Computed values

Calculations on NiFe2V3P6O24 in P1 with r2SCAN+U yield a net magnetization of 0.08 μB/atom.
With r2SCAN+rVV10, we obtain for Gd2PbI2 in P-3m1 a net magnetization of 0.00 μB/atom.
Calculations on Sn3CuAg4Se8 in C2/m with r²SCAN yield a net magnetization of 0.00 μB/atom.
Calculations on Pu3CrCs2O12 in C2/m with r2SCAN+U yield a net magnetization of 0.44 μB/atom.
With r²SCAN, we obtain for Fe5SrAs3 in Cmcm a net magnetization of 0.00 μB/atom.
Calculations on K2LiGdCl6 in Fm-3m with r2SCAN+rVV10 yield a net magnetization of 0.70 μB/atom.
Calculations on B2 ScMg in Pm-3m with r²SCAN yield a net magnetization of 0.00 μB/atom.
Calculations on UEuSr2O6 in P21/c with r²SCAN yield a net magnetization of 0.00 μB/atom.
Calculations on Ni3MnZr2 in P63/mmc with r²SCAN yield a net magnetization of 0.00 μB/atom.
With r2SCAN+U, we obtain for V4TiCoO12 in C2 a net magnetization of 0.06 μB/atom.
With r²SCAN, we obtain for Ru12La2Si7 in P-6 a net magnetization of 0.00 μB/atom.
Calculations on TcMnBr6 in P-31m with r2SCAN+U+rVV10 yield a net magnetization of 0.00 μB/atom.